First-principles data

Crystal	Space group	System	Functional	Remark	Result	measured
As2SeTe2	R-3m	on the lattice of Sc2SeTe2	r²SCAN+rVV10	-	mean distance to the nearest neighbour 2.817 Å; mean distance from the As site to its 6 nearest neighbours 2.828 Å	-
CoNb2	P-3m1, No. 164	(0001) plane strained biaxially by -1%	r2SCAN meta-GGA	-	density of states within about 0.2 eV of the Fermi level 0.753 states/eV per atom; spin polarisation near the Fermi level 30.62 %; largest spin moment on one atom 1.471 μB	-
HoY2O4I	P4/mmm	-	r2SCAN meta-GGA	-	hole mass (harmonic mean over directions) 1.141 m_e; largest spin moment on one atom 3.891 μB	-
Hg3SeTe2	I-4m2, No. 119	-	PET-MAD-S 1.6 (machine-learned potential)	without LO-TO splitting	highest zone-center phonon frequency 143 cm-1	-
ZnN2	C2/m, No. 12	-	r2SCAN meta-GGA	-	density 3.702 g/cm³; mean distance to the nearest neighbour 1.589 Å; lattice constant a 2.788 Å; lattice constant b 4.829 Å; β of the conventional cell 90.01 °; mean distance from the Zn site to its 10 nearest neighbours 2.917 Å	-
Mo2TaSe6	Cm, No. 8	-2.4% biaxial strain parallel to (001), zero out-of-plane strain	rev-vdW-DF2	-	density of states within about 0.2 eV of the Fermi level 0.464 states/eV per atom; energy relative to the unstrained cell 17.09 meV/atom; mean in-plane stress, positive in tension -5.613 GPa	-
TiZr2S2Se4	P3m1, No. 156	(0001) plane strained biaxially by -1%	r²SCAN+D3(BJ)	doubtful: the gap is so narrow that the bands may be crossed or inverted	calculated band gap 0.04 eV	-
Pt6HfY	P4/mmm, No. 123	-	MACE-MPA-0 (machine-learned potential)	without LO-TO splitting	highest zone-center phonon frequency 191 cm-1	-
CaO2	I41/amd, No. 141	-	MACE-MPA-0 (machine-learned potential)	-	energy relative to the I4/mmm structure 518.3 meV/atom	-
Np	P4/nmm	+3% biaxial strain in the (001) plane	v2-sregTM	-	density of states within about 0.2 eV of the Fermi level 2.585 states/eV per atom; mean Fermi velocity 1.791 10⁵ m/s	-
Hg4Sr2Ba	Immm, No. 71	(001) plane strained biaxially by -4.5%	MS-B86bl	-	density of states within about 0.2 eV of the Fermi level 0.715 states/eV per atom	-
ordered AgAl0.5Ga0.5S0.5Te1.5	P1, No. 1	-	DFT (PBEsol)	-	hole mass (harmonic mean over directions) 0.204 m_e	-
In3Fe2	P-3m1, No. 164	(0001) plane strained biaxially by +1%	DFT (PBEsol)	-	density of states within about 0.2 eV of the Fermi level 0.494 states/eV per atom; spin polarisation near the Fermi level -44.46 %; largest spin moment on one atom 2.297 μB; energy relative to the unstrained cell 2.090 meV/atom; mean in-plane stress, positive in tension 2.113 GPa	-
AuTlRb2H6	Fm-3m, No. 225	-	WC	-	formation energy -0.16 eV/atom	-
C12H10P2Te2	P1	-	rVV10	-	lattice constant a 4.490 Å; lattice constant b 9.210 Å; lattice constant c 9.592 Å; density 2.288 g/cm³; mean distance to the nearest neighbour 1.308 Å; shortest distance from Te to its first shell of neighbours 2.140 Å	-
Ni7Nb	Fm-3m, No. 225	-	DFT (PBEsol)	-	formation energy -0.09 eV/atom	-
cubic perovskite PbMoO3	Pm-3m	-	r2SCAN meta-GGA	-	volume 12.8 Å³/atom	-
Hf3SnPb2O9	Cmmm, No. 65	-	DFT (PBEsol)	doubtful: two programs disagree under PBEsol	median energy of the optical transitions 5.670 eV	-
Al6NiTi	C2/m, No. 12	ordered C2/m structure with 83% unlike-atom pairs	r2SCAN meta-GGA	-	volume 14.8 Å³/atom	-
Al2FeLa3O9	Cmmm, No. 65	-0.8% [010] uniaxial strain	DFT (PBEsol)	doubtful	volume 10.7 Å³/atom	-
Ni8RhW2	C2/m, No. 12	-	MACE-MPA-0 (machine-learned potential)	-	volume 12.1 Å³/atom	-
Al4Ir2Mn	R-3m, No. 166	-	r2SCAN meta-GGA	-	calculated band gap 0.00 eV	-
NbWMoSe6	Cm	-2% biaxial strain in the (010) plane	HSE12	-	calculated band gap 0.00 eV	-
C16H4Cl4N4	P-1	-0.5% biaxial strain in the (010) plane	r²SCAN+D3(BJ)-ATM	doubtful	hole mass (harmonic mean over directions) 1.531 m_e	-
GaFeO4	I41md, No. 109	(001) plane strained biaxially by +0.8%	DFT (PBEsol)	-	density of states within about 0.4 eV of the Fermi level 0.337 states/eV per atom; largest spin moment on one atom 2.009 μB; energy relative to the unstrained cell 1.316 meV/atom; mean in-plane stress, positive in tension 2.727 GPa	-
AlNiTi	P63/mmc, No. 194	-	DFT-LDA	-	density of states within about 0.2 eV of the Fermi level 0.729 states/eV per atom	-
Ru3Cr5	Cmmm, No. 65	with the lattice vectors of Cr5Fe3	DFT-LDA	-	calculated band gap 0.00 eV	unstrained Ru3Cr5 (phase not stated): band gap 0 eV (a metal, no gap)
Ag2SrSiS3Se	P1, No. 1	-	DFT (PBEsol)	-	hole mass (harmonic mean over directions) 0.350 m_e	-
MnBa2Se4	I4/mmm, No. 139	-	HSE06 hybrid DFT	not the ground state	calculated band gap 0.00 eV	-
SnV2Nb	Ama2, No. 40	-	DFT (PBEsol)	-	lowest optical phonon at the zone centre (negative if imaginary) 92.79 cm⁻¹	-
Al5NiWTi	P2, No. 3	+3% [010] uniaxial strain	BEEF-vdW	-	volume 15.1 Å³/atom	-
GaNi2Co	P4/mmm, No. 123	-3% biaxial strain parallel to (001), zero out-of-plane strain	TM	-	calculated band gap 0.00 eV	-